Computed values

DFT (r2SCAN) predicts that Cu2Zn (space group Immm) has a mean atomic volume of 12.1 Å³/atom.